Simulation summary

compound  symmetry  functional  remark  formation energy [eV/atom]  expt.
V4Co3Ni5Sn4  P-43m  r2SCAN  doubtful: it includes the strain energy of another functional's geometry  -0.11  -
TiZrC2  P63mc  PBEsol  -  -0.39  -
K5PS4Cl2  Amm2  PET-OMAD-S (machine-learned potential)  -  -1.30  -
TiNi2Al  Fm-3m  LDA  -  -0.67  -
hexagonal gallium(II) sulfide (GaS)  P-6m2, #187  PBE+D3(BJ)  -  -0.73  GaS (P63/mmc): formation enthalpy = -50 kcal/mol (298 K)
eta-Cu2In  P63/mmc, #194  MACE-MPA-0 (machine-learned potential)  -  0.10  formation enthalpy = -24 kJ/mol (η)
cubic In6CrSn2O9  Fm-3m, #225  PBE+U  -  -1.45  -
Ti3S2Se4  P-3m1  RPBE  doubtful: it includes the strain energy of another functional's geometry  -1.05  -
tetragonal Nb4CoSi  P4/mcc, #124  MACE-MPA-0 (machine-learned potential)  -  -0.38  -
HfGe2TiO8  Pmm2  SevenNet-l3i5 (machine-learned potential)  doubtful: it relaxed to a cell whose proportions differ from the given one's by over 8%  -2.27  -
trigonal TiSiC2  P3m1, #156  PBE  -  -0.12  -
monoclinic Sr4ScNbS8  C2/m, #12  MACE-MPA-0 (machine-learned potential)  -  -1.70  -
tetragonal diiron arsenide (Fe2As)  P4/nmm, #129  r2SCAN  doubtful: it includes the strain energy of another functional's geometry  0.04  -
tetragonal Ba3FeVO7  I4mm, #107  PBE+U  -  -2.69  -
cubic CdAl  Pm-3m, #221  rSCAN  doubtful: it includes the strain energy of another functional's geometry  0.30  -
hexagonal NbMo2WS8  P-6m2, #187  PBE+D3(BJ)  -  -1.04  -